{"formula": "Rb2OsO4", "sg": "I-42m", "xc": "HSE06", "calculated bandgap [eV]": 2.5}
{"formula": "Sc₄In₃N₇", "sg": "Imm2", "case": "neutral v_N (site 1 of 7), 28-atom cell, from the pure elements", "xc": "HSE06", "remark": "doubtful: it includes the strain energy of another functional's geometry", "formation energy E_f [eV]": 2.5}
{"formula": "Al₃N₂As", "sg": "I4̄m2", "case": "Se_As, under -0.75% of biaxial strain in the (001) plane (on the ordered crystal's own axes), 20% Se", "xc": "PBEsol", "density of electronic states g(E) within roughly 0.4 eV on either side of the Fermi level [states/eV per atom]": 0.115}
{"formula": "Fe₃Sn₇", "sg": "Im3̄m", "case": "neutral Cᵢ, 40-atom cell, Sn-rich", "xc": "LDA", "formation energy E_f [eV]": 2.7}
{"formula": "MgHg₂Zn₂Te₅ (100)", "sg": "Imm2", "case": "4.4 Å film", "xc": "r²SCAN", "surface formation energy [J m⁻²]": 0.2}
{"formula": "PtTe", "sg": "P42/mmc", "case": "(101) surface, 13.6 Å film", "xc": "HSE06", "calculated minimum direct band gap [eV]": 1.026}
{"formula": "In₃Ga₂PAs₄", "sg": "Cm", "xc": "LDA", "calculated occupied-unoccupied gap [eV]": 0.056}
{"formula": "half-Heusler TiIrAs", "xc": "MACE-MPA-0 (machine-learned potential)", "incompressibility [GPa]": 195}